Simulation summary

Task: estimate the DFT (r2SCAN) result for Rh7 W1 (Fm3̄m).
Answer: resistivity ρ at 300 K 8.5 μΩ·cm

Task: estimate the DFT (PBEsol) result for C1 N2 Nb3 Ta3 (P3m1).
Answer: resistivity ρ at 300 K 21.8 μΩ·cm

Q: What does DFT (r2SCAN) give for C1 Zr3 (R3̄c)?
A: The resistivity ρ at 300 K is 104.0 μΩ·cm.

Task: estimate the DFT (PBEsol) result for rutile-type ruthenium oxide.
Answer: resistivity ρ at 300 K 39.2 μΩ·cm
In experiments on it, the resistivity is 35 μΩ cm.

Task: estimate the DFT (r2SCAN) result for Ba2Al4Si3Ge (P-4m2).
Answer: resistivity ρ at 300 K 21.7 μΩ·cm

Q: What does DFT (PBEsol) give for ZrNi2Si2 (I4/mmm) (+1.5% uniaxial strain along [001], other dimensions held)?
A: The resistivity ρ at 300 K is 12.8 μΩ·cm.

Q: What does DFT (PBEsol) give for VMo5Al2 (P-4m2)?
A: The resistivity ρ at 300 K is 26.4 μΩ·cm.

Task: estimate the DFT (PBEsol) result for Co1 Ir1 Si2 Sr1 (I4̄m2).
Answer: resistivity ρ at 300 K 17.6 μΩ·cm

Task: estimate the DFT (PBEsol) result for platinum digermanide (Pnnm).
Answer: resistivity ρ at 300 K 24.8 μΩ·cm
When PtGe2 (Pnnm) is measured, the resistivity is 28.2 μΩ cm.

Q: What does DFT (PBEsol) give for Li1 Mo1 Ta2 (P4/mmm) (using the Ta₂MoZn cell parameters)?
A: The resistivity ρ at 300 K is 24.0 μΩ·cm.

Task: estimate the DFT (r2SCAN) result for Mg1 Pt1 V6 (Pm3̄) (remark: doubtful).
Answer: resistivity ρ at 300 K 145.4 μΩ·cm

Task: estimate the DFT (r2SCAN) result for As1 Cu2 P1 Si2 Ti2 (P4mm).
Answer: resistivity ρ at 300 K 24.2 μΩ·cm

Q: What does DFT (r2SCAN) give for MoSi2-type Zr₂Pd?
A: The resistivity ρ at 300 K is 20.1 μΩ·cm.

Q: What does DFT (r2SCAN) give for TiGe (P63/mmc)?
A: The resistivity ρ at 300 K is 21.2 μΩ·cm.
Measurements on TiGe (Pnma) find a resistivity of 152.2 μΩ cm (298 K).

Q: What does DFT (PBEsol) give for Al1 Pt1 W1 (P4/nmm)?
A: The resistivity ρ at 300 K is 13.5 μΩ·cm.

Q: What does DFT (r2SCAN) give for Ta2NbGeSi5 (C2)?
A: The resistivity ρ at 300 K is 33.8 μΩ·cm.